formula; space group; system; theory; remark; result
the second transition state in the aqueous oxidation of the Ge-Ge bond of Ge(GeH3)F2-GeH3 (a cluster model of germanium) by peracetic acid; -; "3 further explicit waters, etchant at 1 mol/L, multistep oxidation; at this point: Ge-O forms, Ge-Ge breaks and O-O breaks"; ωB97M-V/SMD//B3LYP-D4; -; "Ge-Ge WBO (bond to leaving group) 0.69; partial charge on the central Ge from IAO population analysis 1.07 e; leaving Ge atom charge (IAO) 0.28 e"
NbSi2; P6222; B_i; PBEsol + defect scattering theory; not checked against measurements; isotropic average of the dilute-limit defect resistivity per at.% 30.2 μΩ cm per at.%
gaseous GeMe4; -; -; PBE0-D3(BJ); -; "R(Ge-C), central atom-ligand 1.952 Å; IAO atomic charge at the Ge centre 1.03 e; QTAIM atomic charge q(Ge) at the central atom 1.61 e"
dimerized Si(100)-(2×1) surface saturated with one Cl atom per dimer atom; -; reaction Cl* + Si2H6 → SiH3* + SiH3Cl, A = 1.18 nm², P = 10 Pa; transition-state theory on rev-vdW-DF2//r²SCAN+rVV10; "this method missed its lab check on sticking probabilities; a higher saddle may lie on the way; a lower, reacted state exists; the saddle covers only part of the step; with estimated vibrations"; "log₁₀ of the net reaction rate per surface site (s⁻¹) at 150 °C, side reactions ignored -24.4; log₁₀ of the net reaction rate per surface site (s⁻¹) at 250 °C, side reactions ignored -19.7; log₁₀ of the net reaction rate per surface site (s⁻¹) at 350 °C, side reactions ignored -16.4; log₁₀ of the net reaction rate per surface site (s⁻¹) at 450 °C, side reactions ignored -14.0"
non-crystalline InGaZnO4; -; "In atom (bonded to 6 O; 3.96 Å from the defect) at an O vacancy holding one H (charge -1; as H on metal; the missing O was bonded to 1 In and 3 Ga; nearest metals Ga at 2.0 Å, Ga at 2.2 Å, Ga at 2.5 Å, In at 2.5 Å and In at 2.9 Å)"; LAK on r²SCAN geometries; "such values missed their lab check, which had only other elements; a learned potential made the glass; metals trap two of the electrons, and in HSE06 such forms are almost never as stable as charge +1"; ¹¹⁵In quadrupole coupling C_Q (eQV_zz/h) 179 MHz
gas-phase reaction TaF5 → TaF4 + F; -; -; a collision-limit estimate on r²SCAN-D4//PBE0-D3(BJ) with Lindemann falloff; not checked against measurements; log10 of an upper bound on the rate constant in s⁻¹ at 300 °C, in 100 Pa of N2 -35.5
tBuCOOH adsorbed on TiN(111), with a full layer of O in the places of the next N; -; coverage 1.08 per nm², intact; rev-vdW-DF2; "an idealized termination; at best metastable, as a reacted form is lower in r2SCAN+rVV10; a bond of the surface opens"; minimum O-Ti distance between adsorbate O and surface Ti 1.99 Å
bare Cu(111) substrate; -; ordered monolayer of the thiol C2H6S (R-SH → RS* + ½ H2, R = ethyl); optB88-vdW on rev-vdW-DF2 geometries; "this kind of calculation missed its lab check; without the metal adatoms that real thiolates bind"; most stable coverage by energy per molecule (among 3.64, 4.55 and 5.21) 4.55 molecules/nm²
Al; Fm-3m; free-standing 0.75 nm diameter [111] nanowire, 19 atoms per repeat, 300 K, current along the wire; PBEsol on rescaled r²SCAN geometries; not checked against measurements; "G_ball 4.41 G₀; Sharvin conductance per unit cross section GSh/A 0.773 ×10¹⁵ S/m²; ratio of ballistic conductance per cross-sectional area to that of the bulk 0.523; conductivity relative to bulk at the same constant relaxation time 0.286"
interstitial hydrogen in amorphous indium gallium zinc oxide (In:Ga:Zn = 3:1:1); -; number of atoms: 168, sample index: 4; r²SCAN + transition-state theory; "a learned potential made the glass; not checked against measurements"; "kinetic isotope effect for diffusion, DH/DD, at 100 °C 1.1; kinetic isotope effect for diffusion, DH/DD, at 200 °C 1.2; kinetic isotope effect for diffusion, DH/DD, at 300 °C 1.3; kinetic isotope effect for diffusion, DH/DD, at 400 °C 1.3"
W2C; P-31m; Si dissolved, Δμi ≤ 0 and vacancy E_f ≥ 0 as the only bounds on the rich limits, no limits from other compounds; RPBE on r²SCAN geometries; not checked against measurements; "equilibrium interstitial diffusion activation energy Q in the W-rich limit, measured from its lowest-energy site 3.34 eV; equilibrium interstitial diffusion activation energy Q in the C-rich limit, measured from its lowest-energy site 3.39 eV"
second saddle point along the reaction path for Si–Ge bond rupture by H3PO4 in water-solvated Si(GeH3)(OH)2-GeH3 (cluster model for SiGe); -; "3 further explicit waters, etchant at 1 mol/L, associative path; at this point: Si-Ge breaks"; ωB97M-V/SMD//B3LYP-D4; -; "WBI(Si–Ge_leaving) 0.23; partial charge on the central Si from IAO population analysis 1.46 e; leaving Ge atom charge (IAO) -0.35 e"
a-HfO2 (6.7 OH/nm²); -; "reaction O-H* + Ru(tmm)(CO)3 → O-Ru(CO)3(tmm·H)* (Ru(tmm)(CO)3 = tricarbonyl(trimethylenemethane)ruthenium) at a full inhibitor layer of (dimethylamino)trimethylsilane (bound by SiMe3(NMe2) + H* → SiC3H9* + C2H7N; 2.5 per nm²), less one molecule per cell,, A = 1.19 nm², P = 10 Pa"; transition-state theory on HSE06-D3(BJ)//r²SCAN+rVV10; "not checked against measurements; one patch of a glass that a learned potential made; the product can fall back, so it assumes a further step that takes 1 s; with estimated vibrations"; "log₁₀ of the net reaction rate per surface site (s⁻¹) at 150 °C, side reactions ignored -16.2; log₁₀ of the net reaction rate per surface site (s⁻¹) at 250 °C, side reactions ignored -14.5; log₁₀ of the net reaction rate per surface site (s⁻¹) at 350 °C, side reactions ignored -14.5"
an O vacancy in amorphous In-Ga-Zn oxide (In:Ga:Zn = 2:1:2); -; 161-atom sample no. 3; DD-PBE0 + transition-state theory with r²SCAN prefactors; "a learned potential made the glass; not checked against measurements"; "activation energy Ea for diffusion of the defect with charge +2 between 100 and 400 °C 1.37 eV; log₁₀(D₀ / cm² s⁻¹) for charge state +2, 100–400 °C -1.7"
bare m-ZrO2(-111) surface; -; reaction Zr* + Hacnac(g) → Zr(acnac)* + H* (on O) (acnac = 4-iminopent-2-en-2-olate) at a top Zr atom (originally bonded to 6 O), periodic surface cell, 1.33 nm² in area; HSE06-D3(BJ)//r²SCAN+rVV10; not checked against measurements; ΔE_rxn for the ligand-uptake step -2.46 eV
reaction AlH(N(CH3)2)2* → Al(N(CH3)2)2* + H* on Al/Rh-terminated RhAl(110); -; -; optB88-vdW//rev-vdW-DF2; the same calculation in rev-vdW-DF2 missed its lab check; "activation barrier relative to the adsorbed reactant 0.24 eV; ETS relative to the gas-phase reactant -3.10 eV"
wet chemical oxidation of the Ge-Si bond in SiGe (cluster model GeH2(SiH3)-SiH3) by aqueous HOCl; -; one-step oxidation, [etchant] = 1 M, 3 extra explicit H2O; r²SCAN-D4/SMD//B3LYP-D4; "this method missed its lab check; ωB97M-V's barriers for Ge and SiGe are far above those from measured etch rates"; "Δ‡G at 25 °C (greatest increase from the reactants or any preceding local minimum) 67.2 kJ/mol; log10 of the Eyring rate constant per bond (s⁻¹) at 25 °C and 1 M etchant 1.0"
hydrogen interstitial close to the amorphous SiO2/amorphous InGaZnO4 interface; -; distance to interface 2 = 6.0 Å, in a-SiO2, CN(O) = 1 at q = +1, CN(Si) = 1 at q = -1; HSE06 hybrid DFT; "one site in one model; shallow levels aren't counted; its depth differs with its charge"; stable charge q between the valence and conduction band edges of a-InGaZnO4 1 e
amorphous In-Ga-Zn oxide (In:Ga:Zn = 3:2:1); -; "Ga atom (neighbours O at 1.84, 1.85, 1.89 and 1.97 Å; nearest metal In at 3.15 Å; 7.52 Å from the defect) at an O vacancy (charge +1; the missing O was bonded to 1 In, 1 Ga and 1 Zn; nearest metals Zn at 2.1 Å, In at 2.4 Å, Ga at 2.4 Å, Ga at 2.6 Å and Zn at 3.2 Å)"; HSE06 on r²SCAN geometries; "not checked against measurements; a learned potential made the glass; this method's Ga and In couplings were 30 to 70% too small in two measured radicals; the isotropic part lacks core polarization; this form is never the stable one in HSE06"; "⁶⁹Ga isotropic HFC constant 61.2 MHz; ⁶⁹Ga hyperfine tensor eigenvalue closest to zero 57.6 MHz; ⁶⁹Ga HFC tensor principal value of intermediate magnitude 57.8 MHz; largest-magnitude ⁶⁹Ga A-tensor principal component 68.1 MHz"
clean NiSi(010) slab (Miller indices referred to the Pnma cell with b shortest); -; Cl atom (bonded to Hf, and to Si of the surface) of intact adsorbed HfCl4, adsorbed at an areal density of 0.89/nm²; PBEsol ΔSCF on r²SCAN+rVV10 geometries; "not checked against measurements; the thin slab distorts; the surface is metastable, as it has a lower form"; Cl 2p3/2 CLS vs. Hf-bonded Cl in gas-phase HfCl4 (WF of the adsorbate-free surface added) -1.95 eV
SiO2 on (001) silicon; -; Si dangling bond (backed by three Si, a model of the Pb1 centre) near the interface, 0.6 Å into the Si from interface 2, total charge 0, reaction: Si-H + HCl → Si-Cl + H2; r²SCAN+rVV10; "one path at one site in one model; not checked against measurements"; "forward reaction barrier 1.02 eV; activation energy of the reverse reaction 1.65 eV; reaction energy -0.64 eV"
α-cristobalite SiO2(101) with 4.9 single silanols per nm²; -; "O atom (in CH3Cl3MoO; bonded to C and Mo) of the adsorbed product of the step O-MoCl4* + MeOH → O-MoCl3(OMe)* + HCl (earlier: MoCl5 binds at O-H and loses Cl as HCl), coverage 0.61 per nm²"; PBEsol ΔSCF on r²SCAN+rVV10 geometries; "its lab check passed, but had no case like this; the product may have lower forms"; "EB(O 1s) (adsorbate-free surface E_vac = 0, calibrated to one experimental line) 538.20 eV; oxygen 1s core-electron binding energy shift (ΔCEBE) from the same level in the substrate 0.26 eV"
COH* dissociation into OH* and C* on the Si-terminated Mo5Si3(110) surface; -; -; rev-vdW-DF2; -; "transition-state C–O bond length for the bond being broken 1.87 Å; TS imaginary mode frequency with a frozen slab (absolute value) 343 cm^-1; net Bader charge of the adsorbate at the transition state -1.31 e; change in forward activation energy on including zero-point energy -0.06 eV"
RhSi; P213; stoichiometric crystal; PBEsol + transition-state theory with r²SCAN vibrations; "the same calculation in r2SCAN missed its lab check on diffusion in compounds; a lower path may exist"; "Arrhenius activation energy of the Si net-transport diffusion coefficient (not the tracer one) at 300 °C 2.13 eV; log10 of the mass-transport (non-tracer) diffusion coefficient of Si in cm²/s at 100 °C -29.6; log10 of the mass-transport (non-tracer) diffusion coefficient of Si in cm²/s at 300 °C -19.6; log10 of the mass-transport (non-tracer) diffusion coefficient of Si in cm²/s at 400 °C -16.8"
clean tungsten (110) surface; -; "reaction HfCl4 → HfCl3* + Cl* at a full inhibitor layer of hexanethiol (bound by HexSH → C6H13S* + ½ H2; 6.1 per nm²), 1.48 nm² of surface per supercell"; rev-vdW-DF2//r²SCAN+rVV10; "not checked against measurements; a higher saddle may lie on the way; the inhibitors move aside, over an unknown barrier; the top may be a constrained point on the way into the layer"; "transition-state energy relative to the separated reactants 1.87 eV; TS energy on the inhibited surface relative to that on the uninhibited surface, each at its best site 4.49 eV"
gas-phase reaction SiCl3(NHEt) → SiHCl3 + HN=CHMe; -; -; ωB97M-V//PBE0-D3(BJ); not checked against measurements; "Δ‡H at 298 K (one step) 297.2 kJ/mol; ΔG‡ (298 K, 1 bar), one step 300 kJ/mol; ΔG‡ (500 K, 1 bar), one step 302 kJ/mol; ΔG‡ (700 K, 1 bar), one step 305 kJ/mol"
gas-phase dissociative electron attachment e⁻ + CH2OMe → HCHO + CH3⁻; -; parent molecule: methoxymethyl radical; ωB97M-V//ωB97X-D3(BJ); not checked against measurements; thermochemical threshold at 0 K 0.33 eV
interstitial hydrogen in amorphous indium gallium zinc oxide (In:Ga:Zn = 2:1:3); -; site average, EF at the conduction-band edge, referenced to ½H2; HISS; "a learned potential made the glass; not checked against measurements"; "formation energy in charge state +1 -0.51 eV; formation energy E_f of the -1 charge state (-1 state restricted to the hydride) 0.86 eV"
amorphous In-Ga-Zn oxide (In:Ga:Zn = 1:3:6); -; "O atom (bonded to 1 Ga and 3 Zn; 3.28 Å from the defect) at an O vacancy (charge 0; the missing O was bonded to 4 Zn; nearest metals Zn at 1.6 Å, Zn at 1.7 Å, Zn at 1.8 Å, Zn at 1.9 Å and Zn at 2.7 Å)"; r2SCAN meta-GGA; "such values missed their lab check; a learned potential made the glass"; "nuclear quadrupole coupling constant C_Q of ¹⁷O -2.55 MHz; quadrupolar asymmetry parameter ηQ 0.48"
gaseous SeH(iPr); -; name: hydrido(isopropyl)selenium; binary-encounter-Bethe (BEB) theory on Hartree-Fock orbitals with an ωB97M-V threshold; not checked against measurements; "⟨σ_ion v⟩ for Maxwellian electrons at kT_e = 2 eV 5e-16 m³/s; ⟨σ_ion v⟩ for Maxwellian electrons at kT_e = 3 eV 3.4e-15 m³/s; ⟨σ_ion v⟩ for Maxwellian electrons at kT_e = 5 eV 2e-14 m³/s; ⟨σ_ion v⟩ for Maxwellian electrons at kT_e = 10 eV 9.4e-14 m³/s"
an O vacancy in a stack of amorphous Al2O3 between Pt(111) electrodes; -; 2.2 Å from the electrode's outer plane at interface 2, at a site bonded to 2 Al + 1 Pt, 9.9×10¹³ per cm²; r2SCAN meta-GGA; "one site in one model; another form of the defect shifts it differently; only its sign was checked against measurements"; ΔΦB,n (> 0 when the effective work function increases) -0.51 eV
one Na atom on a free-standing h-BN monolayer with a four-atom vacancy (one N atom plus its three nearest neighbors removed); -; -; rev-vdW-DF2 on r²SCAN+rVV10 geometries; "not checked against measurements; leaving the opening costs more"; barrier to cross the sheet from its most stable binding site 0.05 eV